{"formula": "α-CoSO4", "xc": "PBEsol+U", "calculated band gap Eg [eV]": 2.5}